[r2SCAN] InGaZnO₄ (amorphous, quench rate = 270 K/ps), O atom (bonded to 1 Ga and 2 Zn; 3.01 Å from the defect) at an O vacancy (charge +2; the missing O was bonded to 1 Ga and 2 Zn; nearest metals Zn at 2.2 Å, Zn at 2.4 Å, Ga at 2.5 Å, Ga at 2.7 Å and Ga at 2.7 Å) (remark: such values missed their lab check; a learned potential made the glass; includes a lasting rearrangement of the glass): oxygen-17 quadrupolar coupling C_Q = 5.45 MHz, η (EFG) = 0.28